Simulation summary

Task: estimate the PBEsol result for a neutral Na interstitial in Cs2NaVI6 in P-3m1 (30-atom cell).
Answer: density of states within about 0.4 eV of the Fermi level 0.381 states/eV per atom, spin polarisation near the Fermi level 99.92 %, net spin moment of the cell 7 μB and largest spin moment on one atom 2.254 μB

Q: What does HSE06 give for P substituting for Sb (6-fold site) in InSb-IV in Cmcm (1 in 12)?
A: The density of states within about 0.4 eV of the Fermi level is 0.292 states/eV per atom.

Task: estimate the PBEsol result for a Cu-for-Au substitution (CuAu) in AuCo2Sc5 in No. 69 (on 1 of 4 sublattice sites).
Answer: density of states within about 0.4 eV of the Fermi level 1.020 states/eV per atom

Task: estimate the HSE06 result for SnNiY in No. 157.
Answer: density of states within about 0.4 eV of the Fermi level 0.310 states/eV per atom

Task: estimate the r2SCAN result for a Ti-for-Nb substitution (TiNb) (7-fold site) in Nb5Se4 in No. 87 (on 1 of 15 sublattice sites).
Answer: density of states within about 0.4 eV of the Fermi level 0.521 states/eV per atom

Task: estimate the LDA result for a Bi-for-Se substitution (Bi_Se) (site 1 of 4) in VSe2 (vanadium diselenide) in No. 187 (on 1 of 24 sublattice sites).
Answer: density of states within about 0.4 eV of the Fermi level 0.678 states/eV per atom, spin polarisation near the Fermi level -20.93 %, net spin moment of the cell 9.023 μB and largest spin moment on one atom 0.817 μB

Task: estimate the TM result for Bi2TiZr6 in No. 189.
Answer: density of states within about 0.4 eV of the Fermi level 0.809 states/eV per atom

Q: What does HISS give for chromium gallium carbide MAX phase in No. 194?
A: The density of states within about 0.4 eV of the Fermi level is 0.268 states/eV per atom.